Simulation summary

Crystal, Symmetry, Case, Functional, Result, experiment
Bi14Mo5O36, "C2, #5", -, HSE, computed band gap 3.6 eV, -
Ba7MgRu16O48, P31m, -, r²SCAN, density 5.25 g/cm³; energy above competing phases 28 meV/atom; cohesive energy 5.14 eV/atom, -
magnesium carbodiimide (MgCN2), "R-3m, #166", -, evGW0 from r²SCAN, least direct gap by evGW0 7.40 eV, -
β-Ga2Se3, Cc, -, r²SCANh, formation energy -0.7 eV per atom, "Ga2Se3 (phase not stated): formation enthalpy -406 kJ/mol (298 K, emf cell)"
Zr3AsTe3, "P21/m, #11", -, GGA-PBEsol, bulk modulus 63 GPa, -
La2Rh4Bi3 (110) surface, "Cmce, #64", -, the study of adsorption in HSE06 (starting from r²SCAN's structures), adsorption energy of H by HSE06 -0.74 eV; adsorption energy of CO by HSE06 -2.183 eV; adsorption energy of H less that of CO by HSE06 1.45 eV, -
Sc32SiSb31, Im-3m, -, GGA-PBEsol, formation energy -0.7 eV per atom, -
CaNi4Ga2, "P42/mnm, #136", -, r²SCAN, density 7.01 g/cm³; energy above competing phases 54 meV/atom; cohesive energy 4.11 eV/atom; states at Fermi level 0.58 per eV per atom, -
SbAs3Se6, "P21/m, #11", -, a fit to the RPA's screening (on r²SCAN's bands), inverse range of the screening 1.19 Å⁻¹, -
CuPt-ordered InGaP2, "R3m, #160", -, "derived from HSE06, and from the study of doping limits (r²SCAN, against HSE06's band edges)", span between the two doping limits 2.49 eV, -
K2ZnTe2, "Ibam, #72", -, r²SCAN+rVV10, density 3.80 g/cm³; energy above competing phases -50 meV/atom; cohesive energy 2.73 eV/atom, -
thortveitite-type scandium digermanate, -, -, "an optimally tuned hybrid (PBE-based, with a spin-orbit correction)", "computed excess of the least direct gap over the band gap, by the optimally tuned hybrid 0.02 eV", -
La4Se7S (001) surface, "P1, #1", -, r²SCAN+rVV10, semilocal electron affinity 4.79 eV; semilocal ionisation energy 5.13 eV, -
YNiGa2, Cmcm, "(112) surface, no spin", r²SCAN, surface energy 1.4 J/m², -
La2I2Br, "R-3m, #166", -, r²SCAN+rVV10, shear modulus 8 GPa; Young's modulus 21 GPa, -
CaPbTe2, "R-3m, #166", -, r²SCAN+rVV10, formation energy -1.2 eV per atom, -